DFT results

compound & space group & system & theory & remark & result \\
\hline
SiH$_{3}$OC(CH$_{3}$)(CHC(CH$_{3}$)(O))* → acac* + SiH$_{3}$* on Co(0001) & - & acac: acetylacetonate & optB88-vdW//rev-vdW-DF2 & the same calculation in rev-vdW-DF2 missed its lab check; a lower, chelated state may have been missed; the path may rise further; it probably has a faster way to split; only an estimate, as no saddle converged; further bonds break past the saddle & intrinsic activation energy of the surface step, from the adsorbed reactant 0.12 eV \\
an isolated pair of neutral Cl and Ar atoms & - & lowest electronic state found, spin-unrestricted & scalar-relativistic r²SCAN & - & ⟨S²⟩ value at R = 1.6 Å 0.75; ⟨S²⟩ value at R = 1.8 Å 0.75; ⟨S²⟩ value at R = 2 Å 0.75; ⟨S²⟩ value at R = 2.2 Å 0.75; ⟨S²⟩ value at R = 2.4 Å 0.76; ⟨S²⟩ value at R = 2.6 Å 0.76 \\
hydroxylated m-ZrO$_{2}$(-111) surface (4.5 bridging OH/nm²) & - & dicarbonyl(methylcyclopentadienyl)(nitrosyl)molybdenum adsorbed, supercell area of 1.33 nm² & r²SCAN+rVV10 & not checked against measurements & energy change on adsorption of the intact molecule (negative if bound) -1.08 eV \\
bare monoclinic HfO2(-111) & - & C atom (in C9H24HfN3; bonded to 2 H, N and C; one of 3 alike) of the adsorbed product of the step Hf(NEtMe)4 → Hf(NEtMe)3* + NEtMe*, coverage 0.76 per nm² & PBEsol ΔSCF on r²SCAN+rVV10 geometries & its lab check passed, but had no case like this; the product may have lower forms & BE(C 1s) relative to E$_{vac}$ of the surface prior to adsorption (single-line experimental calibration) 291.01 eV \\
H-covered Si(111) with one adatom bound to each topmost Si & - & etch step (*Si)GeH2(OH) → *SiH + GeH(OH)(g) (GeH(OH) leaving), in-plane cell area of 1.15 nm² & transition-state theory on HSE06-D3(BJ)//r²SCAN+rVV10 with a CCSD(T) cluster correction & r2SCAN+rVV10 missed its lab check on barriers & log10(k/s⁻¹) for barrier crossing at 25 °C -13.8; log10(k/s⁻¹) for barrier crossing at 250 °C -2.3; log10(k/s⁻¹) for barrier crossing at 600 °C 3.8 \\
amorphous In-Ga-Zn oxide (In:Ga:Zn = 4:1:1) & - & In atom (bonded to 5 O; 3.08 Å from the defect) at an O vacancy (charge +2; the missing O was bonded to 3 In and 1 Ga; nearest metals In at 2.2 Å, In at 2.3 Å, In at 2.4 Å, Ga at 2.4 Å and In at 3.1 Å) & r2SCAN meta-GGA & such values missed their lab check, which had only other elements; a learned potential made the glass; the sign means little, as η is near 1 & ¹¹⁵In quadrupolar coupling constant C_Q 115 MHz; η (EFG) 1 \\
Cl on O's site in amorphous In-Ga oxide (In:Ga = 1:1) & - & at an O site originally bonded to Ga at 2.02 Å, In at 2.09 Å, In at 2.17 Å, In at 2.33 Å, Fermi level at the conduction band minimum, against ½Cl2 and ½O2 & HSE06 (relaxed in HSE06) & a learned potential made the glass; not checked against measurements; one site in one model & E$_{f}$ (q = +1) 2.54 eV \\
TiSi2 & Fddd & free-standing 1.24 nm thick (111) film, with a the shortest axis and c the longest, 20 atomic layers, both faces Si-terminated and cut 0.28 Å above the next Si layer, 300 K, current along [10-1] & RPBE on rescaled r²SCAN geometries & not checked against measurements; partly reconstructed from the ideal cut & ballistic conductance per unit width at E − E$_{F}$ = -0.2 eV 7.08 G₀/nm; ballistic conductance per unit width at E − E$_{F}$ = -0.1 eV 6.58 G₀/nm; ballistic conductance per unit width at E − E$_{F}$ = +0.1 eV 5.92 G₀/nm; ballistic conductance per unit width at E − E$_{F}$ = +0.2 eV 5.48 G₀/nm \\